First-principles data

| crystal | system | functional | remark | surface-normal component of the infrared intensity per cell [km/mol] |
|---|---|---|---|---|
| amorphous SiO2 with 4.1 OH per nm² | band of the Si-O stretch of O bonded to Ru and Si (the higher in wavenumber of 2 such; one mode per cell) at the reacting site after the step O-H* + O-Ru(C5H5)* → (O)2Ru* + CpH (earlier: RuCp2 binds at O-H and loses Cp as CpH), 1.5 nm² cell | rev-vdW-DF2 | not checked against measurements; one small patch, and a learned potential made the glass; the product may have lower forms | 150 |